First-principles data

crystal; symmetry; functional; result
NbPtGe; Pnma, no. 62; DFT-LDA; density of states within about 0.4 eV of the Fermi energy 0.612 states/eV per atom
ordered Hf0.5Zr0.5Zn2; Immm, no. 71; r2SCAN+SOC; density of states within about 0.2 eV of the Fermi energy 0.594 states/eV per atom